Relaxed structures from a DFT study of As on Ge's site at the Lomer edge dislocation in Ge (Fd-3m)

They can include metastable forms and reference structures, such as a clean host or a free molecule. Learned potentials proposed many of the starting structures, and made any amorphous part.

The defect in the dipole's cell (AsGe559, charge +1), relaxed in r2SCAN:
560
Lattice="19.962 -20.1924 -2.0262 19.9653 20.1924 1.9898 0 0 16.0607" pbc="T T T"
Ge 20.047 -18.036 -0.018
Ge 22.151 -16.591 -0.021
Ge 18.17 -16.549 -0.018
Ge 20.487 -12.272 -0.019
Ge 24.498 -12.272 -0.024
Ge 16.585 -12.21 -0.014
Ge 12.659 -12.085 -0.012
Ge 10.646 -10.762 -0.01
Ge 14.662 -10.762 -0.013
Ge 18.558 -10.793 -0.016
Ge 22.496 -10.822 -0.022
Ge 26.566 -10.848 -0.026
Ge 8.646 -6.774 -0.008
Ge 12.641 -6.771 -0.012
Ge 16.519 -6.603 -0.01
Ge 20.39 -6.493 -0.019
Ge 24.427 -6.455 -0.024
Ge 28.562 -6.309 -0.027
Ge 32.664 -6.308 -0.03
Ge 10.643 -5.475 -0.01
Ge 6.783 -5.265 -0.008
Ge 14.505 -5.264 -0.012
Ge 18.356 -5.05 -0.014
Ge 22.332 -5.039 -0.026
Ge 26.401 -4.962 -0.03
Ge 34.821 -4.956 -0.032
Ge 30.612 -4.776 -0.03
Ge 9.396 -1.312 -0.01
Ge 11.887 -1.313 -0.011
Ge 5.635 -0.823 -0.004
Ge 15.642 -0.821 -0.018
Ge 1.605 -0.747 -0.002
Ge 19.672 -0.748 -0.028
Ge 23.738 -0.694 -0.031
Ge 37.495 -0.692 -0.036
Ge 27.84 -0.556 -0.027
Ge 33.393 -0.553 -0.032
Ge 19.684 -19.443 1.99
Ge 22.332 -15.157 1.987
Ge 18.354 -15.132 1.99
Ge 20.392 -13.699 1.988
Ge 24.422 -13.738 1.984
Ge 16.518 -13.581 1.994
Ge 10.645 -9.427 1.998
Ge 14.661 -9.423 1.994
Ge 18.557 -9.399 1.992
Ge 22.497 -9.37 1.986
Ge 26.57 -9.344 1.982
Ge 30.61 -9.335 1.979
Ge 8.632 -8.104 1.999
Ge 12.656 -8.102 1.996
Ge 16.586 -7.978 1.994
Ge 20.486 -7.921 1.988
Ge 24.499 -7.922 1.983
Ge 28.583 -7.828 1.98
Ge 10.644 -4.174 1.998
Ge 6.871 -3.904 2
Ge 14.418 -3.905 1.996
Ge 18.17 -3.63 1.997
Ge 22.152 -3.611 1.986
Ge 26.285 -3.505 1.982
Ge 34.955 -3.495 1.976
Ge 30.62 -3.242 1.979
Ge 8.873 -2.598 1.998
Ge 12.416 -2.6 1.996
Ge 5.192 -2.22 2.003
Ge 16.092 -2.217 1.99
Ge 20.058 -2.149 1.978
Ge 24.073 -2.135 1.956
Ge 37.151 -2.11 1.972
Ge 28.248 -1.972 1.98
Ge 32.985 -1.968 1.975
Ge 8.271 1.97 2.001
Ge 13.005 1.971 1.993
Ge 4.104 2.112 2.005
Ge 17.164 2.117 1.981
Ge 21.199 2.183 1.95
Ge 25.167 2.22 1.975
Ge 36.063 2.222 1.974
Ge 28.841 2.601 1.978
Ge 32.384 2.601 1.979
Ge 10.636 3.242 1.998
Ge 6.3 3.497 2.001
Ge 14.969 3.502 1.993
Ge 19.071 3.613 1.998
Ge 23.099 3.643 1.999
Ge 26.841 3.909 1.981
Ge 34.386 3.907 1.978
Ge 30.612 4.177 1.979
Ge 8.618 7.828 1.999
Ge 12.669 7.829 1.996
Ge 16.752 7.925 1.992
Ge 20.767 7.926 1.987
Ge 24.669 7.983 1.983
Ge 28.599 8.105 1.981
Ge 10.643 9.336 1.998
Ge 14.681 9.347 1.995
Ge 18.754 9.373 1.991
Ge 22.697 9.403 1.985
Ge 26.595 9.427 1.983
Ge 24.738 13.584 1.984
Ge 16.832 13.74 1.993
Ge 20.862 13.702 1.989
Ge 22.901 15.135 1.987
Ge 18.922 15.16 1.99
Ge 20.047 -18.036 3.997
Ge 22.151 -16.591 3.994
Ge 18.171 -16.549 3.997
Ge 20.487 -12.272 3.996
Ge 24.498 -12.272 3.991
Ge 16.585 -12.211 4.001
Ge 12.659 -12.086 4.003
Ge 10.646 -10.763 4.005
Ge 14.662 -10.763 4.002
Ge 18.558 -10.793 3.999
Ge 22.496 -10.822 3.993
Ge 26.567 -10.848 3.99
Ge 8.646 -6.774 4.007
Ge 12.64 -6.772 4.003
Ge 16.516 -6.607 4.001
Ge 20.39 -6.494 3.996
Ge 24.428 -6.457 3.992
Ge 28.564 -6.31 3.988
Ge 32.665 -6.308 3.986
Ge 10.643 -5.475 4.005
Ge 6.783 -5.265 4.007
Ge 14.504 -5.265 4.003
Ge 18.353 -5.057 3.998
Ge 22.334 -5.042 3.995
Ge 26.402 -4.965 3.99
Ge 34.821 -4.956 3.984
Ge 30.613 -4.776 3.987
Ge 9.399 -1.31 4.006
Ge 11.892 -1.313 4.005
Ge 5.635 -0.823 4.011
Ge 15.651 -0.825 3.999
Ge 1.605 -0.747 4.013
Ge 19.67 -0.746 3.997
Ge 23.816 -0.743 3.994
Ge 37.495 -0.692 3.98
Ge 27.845 -0.561 3.991
Ge 33.393 -0.553 3.983
Ge 7.863 0.555 4.009
Ge 13.42 0.559 4.002
Ge 3.76 0.694 4.013
Ge 17.511 0.718 3.998
As 21.587 0.757 3.994
Ge 25.625 0.848 3.993
Ge 35.62 0.825 3.981
Ge 29.367 1.316 3.987
Ge 31.86 1.314 3.987
Ge 10.64 4.777 4.005
Ge 6.433 4.958 4.009
Ge 14.847 4.962 4.002
Ge 18.913 5.053 3.998
Ge 22.901 5.07 3.994
Ge 26.752 5.268 3.99
Ge 34.472 5.268 3.985
Ge 30.613 5.477 3.987
Ge 8.589 6.31 4.006
Ge 12.688 6.311 4.004
Ge 16.816 6.462 4.001
Ge 20.859 6.501 3.996
Ge 24.743 6.615 3.991
Ge 28.616 6.775 3.989
Ge 32.609 6.777 3.985
Ge 18.757 10.825 3.999
Ge 22.697 10.797 3.993
Ge 26.593 10.766 3.991
Ge 14.686 10.85 4.003
Ge 24.67 12.214 3.991
Ge 16.754 12.274 4.001
Ge 20.767 12.275 3.996
Ge 12.672 12.366 4.004
Ge 19.104 16.593 3.998
Ge 23.085 16.552 3.995
Ge 21.208 18.038 3.995
Ge 19.684 -19.443 6.005
Ge 22.332 -15.157 6.002
Ge 18.354 -15.132 6.006
Ge 20.392 -13.699 6.003
Ge 24.422 -13.738 5.999
Ge 16.517 -13.581 6.009
Ge 10.645 -9.427 6.013
Ge 14.661 -9.423 6.009
Ge 18.557 -9.399 6.007
Ge 22.497 -9.37 6
Ge 26.57 -9.344 5.997
Ge 30.61 -9.335 5.995
Ge 8.632 -8.104 6.015
Ge 12.656 -8.102 6.011
Ge 16.586 -7.978 6.008
Ge 20.486 -7.921 6.004
Ge 24.499 -7.923 6
Ge 28.583 -7.828 5.997
Ge 10.643 -4.175 6.013
Ge 6.871 -3.904 6.014
Ge 14.418 -3.905 6.01
Ge 18.171 -3.629 5.996
Ge 22.153 -3.611 6.003
Ge 26.285 -3.504 5.998
Ge 34.955 -3.495 5.992
Ge 30.621 -3.242 5.995
Ge 8.873 -2.598 6.013
Ge 12.416 -2.6 6.013
Ge 5.192 -2.22 6.018
Ge 16.092 -2.216 6.009
Ge 20.06 -2.149 6.016
Ge 24.073 -2.134 6.033
Ge 37.151 -2.11 5.987
Ge 28.248 -1.972 6.002
Ge 32.985 -1.968 5.992
Ge 8.27 1.97 6.016
Ge 13.005 1.971 6.01
Ge 4.104 2.112 6.02
Ge 17.164 2.117 6.014
Ge 21.198 2.181 6.038
Ge 25.166 2.22 6.01
Ge 36.063 2.222 5.989
Ge 28.841 2.601 5.997
Ge 32.384 2.601 5.995
Ge 10.636 3.242 6.013
Ge 6.3 3.497 6.016
Ge 14.969 3.502 6.011
Ge 19.07 3.612 5.998
Ge 23.098 3.644 5.991
Ge 26.841 3.909 5.998
Ge 34.386 3.907 5.993
Ge 30.612 4.176 5.995
Ge 8.618 7.828 6.014
Ge 12.669 7.829 6.012
Ge 16.752 7.925 6.01
Ge 20.767 7.926 6.005
Ge 24.669 7.983 6
Ge 28.599 8.105 5.997
Ge 10.643 9.336 6.013
Ge 14.681 9.347 6.011
Ge 18.754 9.373 6.007
Ge 22.697 9.403 6
Ge 26.595 9.427 5.998
Ge 24.738 13.584 5.999
Ge 16.833 13.74 6.009
Ge 20.862 13.701 6.004
Ge 22.901 15.135 6.002
Ge 18.922 15.16 6.005
Ge 20.047 -18.036 8.012
Ge 22.151 -16.591 8.009
Ge 18.171 -16.549 8.013
Ge 20.487 -12.272 8.011
Ge 24.498 -12.272 8.007
Ge 16.585 -12.211 8.016
Ge 12.659 -12.086 8.018
Ge 10.645 -10.763 8.02
Ge 14.662 -10.763 8.016
Ge 18.558 -10.793 8.014
Ge 22.496 -10.822 8.008
Ge 26.567 -10.848 8.005
Ge 8.646 -6.775 8.023
Ge 12.64 -6.772 8.018
Ge 16.519 -6.603 8.012
Ge 20.39 -6.493 8.01
Ge 24.427 -6.455 8.007
Ge 28.562 -6.309 8.004
Ge 32.665 -6.308 8.001
Ge 10.642 -5.476 8.021
Ge 6.783 -5.265 8.022
Ge 14.504 -5.264 8.018
Ge 18.356 -5.049 8.009
Ge 22.332 -5.04 8.015
Ge 26.401 -4.962 8.011
Ge 34.821 -4.957 7.999
Ge 30.612 -4.776 8.004
Ge 9.396 -1.311 8.021
Ge 11.887 -1.313 8.021
Ge 5.635 -0.823 8.026
Ge 15.643 -0.821 8.017
Ge 1.605 -0.746 8.028
Ge 19.673 -0.748 8.023
Ge 23.738 -0.694 8.021
Ge 37.495 -0.692 7.995
Ge 27.84 -0.556 8.009
Ge 33.393 -0.553 8
Ge 7.862 0.555 8.024
Ge 13.416 0.557 8.018
Ge 3.76 0.694 8.028
Ge 17.517 0.696 8.018
Ge 21.57 0.726 8.02
Ge 25.613 0.821 8.015
Ge 35.621 0.825 7.997
Ge 29.369 1.314 8.004
Ge 31.86 1.314 8.003
Ge 10.641 4.777 8.021
Ge 6.433 4.958 8.024
Ge 14.849 4.961 8.02
Ge 18.921 5.039 8.018
Ge 22.895 5.055 8.01
Ge 26.751 5.268 8.006
Ge 34.472 5.268 8
Ge 30.613 5.477 8.003
Ge 8.589 6.309 8.022
Ge 12.69 6.31 8.02
Ge 16.823 6.455 8.015
Ge 20.861 6.496 8.011
Ge 24.736 6.606 8.002
Ge 28.615 6.774 8.004
Ge 32.609 6.777 8
Ge 18.758 10.824 8.015
Ge 22.697 10.796 8.009
Ge 26.593 10.766 8.006
Ge 14.687 10.85 8.019
Ge 24.669 12.213 8.006
Ge 16.755 12.274 8.016
Ge 20.767 12.274 8.011
Ge 12.672 12.366 8.02
Ge 19.104 16.593 8.014
Ge 23.085 16.552 8.01
Ge 21.208 18.038 8.01
Ge 19.684 -19.443 10.02
Ge 22.332 -15.157 10.017
Ge 18.354 -15.132 10.021
Ge 20.392 -13.698 10.018
Ge 24.422 -13.738 10.014
Ge 16.518 -13.58 10.024
Ge 10.644 -9.427 10.028
Ge 14.662 -9.421 10.023
Ge 18.557 -9.398 10.021
Ge 22.497 -9.369 10.015
Ge 26.57 -9.344 10.012
Ge 30.61 -9.335 10.009
Ge 8.63 -8.107 10.029
Ge 12.656 -8.102 10.026
Ge 16.588 -7.975 10.021
Ge 20.485 -7.92 10.019
Ge 24.499 -7.921 10.015
Ge 28.583 -7.828 10.012
Ge 10.642 -4.174 10.028
Ge 6.869 -3.905 10.03
Ge 14.416 -3.905 10.026
Ge 18.165 -3.639 10.021
Ge 22.153 -3.602 10.019
Ge 26.274 -3.496 10.015
Ge 34.955 -3.495 10.007
Ge 30.617 -3.239 10.01
Ge 8.87 -2.599 10.028
Ge 12.414 -2.6 10.028
Ge 5.191 -2.22 10.033
Ge 16.091 -2.218 10.024
Ge 20.045 -2.16 10.026
Ge 24.071 -2.119 10.024
Ge 37.151 -2.11 10.002
Ge 28.245 -1.973 10.016
Ge 32.984 -1.969 10.007
Ge 8.271 1.971 10.031
Ge 13.009 1.972 10.025
Ge 4.104 2.112 10.036
Ge 17.178 2.116 10.024
Ge 21.205 2.163 10.018
Ge 25.162 2.221 10.018
Ge 36.064 2.222 10.005
Ge 28.842 2.602 10.011
Ge 32.385 2.601 10.01
Ge 10.638 3.24 10.028
Ge 6.3 3.497 10.031
Ge 14.978 3.497 10.026
Ge 19.095 3.601 10.022
Ge 23.087 3.64 10.018
Ge 26.839 3.906 10.013
Ge 34.386 3.907 10.008
Ge 30.613 4.177 10.011
Ge 8.619 7.828 10.03
Ge 12.67 7.828 10.027
Ge 16.755 7.921 10.024
Ge 20.767 7.922 10.019
Ge 24.666 7.977 10.012
Ge 28.599 8.104 10.012
Ge 10.643 9.336 10.028
Ge 14.683 9.344 10.025
Ge 18.755 9.371 10.022
Ge 22.696 9.4 10.015
Ge 26.592 9.423 10.012
Ge 24.737 13.583 10.014
Ge 16.833 13.74 10.024
Ge 20.862 13.701 10.02
Ge 22.901 15.134 10.017
Ge 18.922 15.159 10.021
Ge 20.047 -18.036 12.027
Ge 22.151 -16.591 12.024
Ge 18.171 -16.549 12.027
Ge 20.487 -12.271 12.027
Ge 24.498 -12.271 12.022
Ge 16.585 -12.21 12.031
Ge 12.66 -12.084 12.033
Ge 10.646 -10.762 12.036
Ge 14.664 -10.759 12.032
Ge 18.558 -10.792 12.03
Ge 22.496 -10.821 12.023
Ge 26.567 -10.848 12.02
Ge 8.645 -6.775 12.036
Ge 12.64 -6.772 12.034
Ge 16.516 -6.608 12.031
Ge 20.39 -6.493 12.026
Ge 24.427 -6.454 12.022
Ge 28.561 -6.308 12.019
Ge 32.664 -6.308 12.016
Ge 10.641 -5.476 12.035
Ge 6.782 -5.266 12.037
Ge 14.504 -5.265 12.033
Ge 18.351 -5.058 12.028
Ge 22.333 -5.039 12.025
Ge 26.4 -4.96 12.021
Ge 34.821 -4.957 12.014
Ge 30.612 -4.776 12.017
Ge 9.395 -1.312 12.036
Ge 11.886 -1.312 12.035
Ge 5.634 -0.823 12.041
Ge 15.645 -0.82 12.03
Ge 1.605 -0.747 12.043
Ge 19.68 -0.745 12.028
Ge 23.73 -0.694 12.025
Ge 37.495 -0.692 12.01
Ge 27.837 -0.555 12.021
Ge 33.393 -0.553 12.014
Ge 7.862 0.555 12.039
Ge 13.417 0.556 12.032
Ge 3.76 0.694 12.043
Ge 17.521 0.695 12.028
Ge 21.569 0.742 12.024
Ge 25.607 0.82 12.023
Ge 35.62 0.825 12.012
Ge 29.368 1.313 12.017
Ge 31.86 1.313 12.017
Ge 10.642 4.776 12.036
Ge 6.433 4.958 12.039
Ge 14.851 4.96 12.032
Ge 18.919 5.039 12.028
Ge 22.901 5.06 12.024
Ge 26.751 5.268 12.02
Ge 34.472 5.268 12.015
Ge 30.614 5.478 12.018
Ge 8.59 6.309 12.037
Ge 12.692 6.309 12.034
Ge 16.825 6.454 12.031
Ge 20.861 6.494 12.027
Ge 24.738 6.609 12.021
Ge 28.615 6.774 12.02
Ge 32.61 6.777 12.016
Ge 14.688 10.848 12.033
Ge 18.758 10.823 12.03
Ge 22.696 10.794 12.023
Ge 26.591 10.762 12.021
Ge 24.669 12.212 12.021
Ge 16.755 12.273 12.031
Ge 20.767 12.273 12.026
Ge 12.673 12.365 12.035
Ge 19.103 16.593 12.029
Ge 23.084 16.551 12.025
Ge 21.207 18.038 12.025
Ge 19.684 -19.443 14.035
Ge 22.332 -15.157 14.032
Ge 18.354 -15.132 14.036
Ge 20.392 -13.698 14.033
Ge 24.422 -13.738 14.029
Ge 16.517 -13.58 14.039
Ge 10.645 -9.427 14.043
Ge 14.663 -9.421 14.041
Ge 18.557 -9.398 14.038
Ge 22.497 -9.369 14.031
Ge 26.57 -9.344 14.028
Ge 30.609 -9.334 14.025
Ge 8.632 -8.104 14.045
Ge 12.656 -8.102 14.042
Ge 16.588 -7.975 14.041
Ge 20.485 -7.92 14.034
Ge 24.499 -7.922 14.029
Ge 28.582 -7.828 14.025
Ge 10.642 -4.175 14.043
Ge 6.869 -3.905 14.045
Ge 14.416 -3.904 14.041
Ge 18.165 -3.64 14.034
Ge 22.153 -3.602 14.03
Ge 26.274 -3.496 14.026
Ge 34.954 -3.495 14.022
Ge 30.617 -3.24 14.024
Ge 8.87 -2.599 14.043
Ge 12.413 -2.601 14.042
Ge 5.192 -2.22 14.048
Ge 16.091 -2.218 14.036
Ge 20.045 -2.159 14.03
Ge 24.071 -2.118 14.026
Ge 37.151 -2.11 14.017
Ge 28.245 -1.972 14.026
Ge 32.984 -1.969 14.021
Ge 8.271 1.971 14.046
Ge 13.008 1.972 14.039
Ge 17.178 2.116 14.032
Ge 21.205 2.163 14.032
Ge 25.162 2.221 14.028
Ge 36.064 2.222 14.02
Ge 28.842 2.602 14.024
Ge 32.385 2.601 14.025
Ge 10.638 3.241 14.043
Ge 6.3 3.496 14.046
Ge 14.978 3.497 14.039
Ge 19.095 3.601 14.034
Ge 23.087 3.64 14.032
Ge 26.839 3.906 14.026
Ge 34.386 3.907 14.023
Ge 30.613 4.176 14.025
Ge 8.619 7.828 14.044
Ge 12.67 7.828 14.041
Ge 16.755 7.921 14.039
Ge 20.767 7.922 14.033
Ge 24.666 7.978 14.031
Ge 28.599 8.105 14.027
Ge 10.643 9.336 14.043
Ge 14.683 9.344 14.041
Ge 18.755 9.371 14.037
Ge 22.696 9.4 14.031
Ge 26.592 9.423 14.03
Ge 24.737 13.583 14.029
Ge 16.832 13.74 14.039
Ge 20.862 13.701 14.034
Ge 22.9 15.134 14.032
Ge 18.922 15.159 14.036
Ge 4.104 2.112 14.05
Ge 13.415 0.557 16.046
Ge 17.516 0.696 16.038
Ge 21.569 0.726 16.03
Ge 25.613 0.82 16.032
Ge 35.621 0.825 16.027
Ge 29.369 1.314 16.031
Ge 31.86 1.313 16.032
Ge 14.849 4.961 16.045
Ge 18.922 5.039 16.037
Ge 22.895 5.054 16.039
Ge 26.751 5.268 16.033
Ge 34.472 5.268 16.03
Ge 30.613 5.478 16.032
Ge 12.69 6.31 16.049
Ge 16.823 6.454 16.048
Ge 20.861 6.496 16.043
Ge 24.736 6.606 16.04
Ge 28.615 6.775 16.035
Ge 32.61 6.778 16.03
Ge 18.757 10.824 16.044
Ge 22.696 10.796 16.038
Ge 26.593 10.766 16.036
Ge 14.686 10.85 16.048
Ge 24.669 12.213 16.037
Ge 16.755 12.274 16.046
Ge 20.767 12.274 16.041
Ge 12.672 12.366 16.049
Ge 19.104 16.593 16.044
Ge 23.084 16.551 16.04
Ge 21.207 18.038 16.04
Ge 7.862 0.555 16.054
Ge 3.76 0.694 16.058
Ge 10.641 4.777 16.05
Ge 6.433 4.958 16.054
Ge 8.589 6.309 16.052
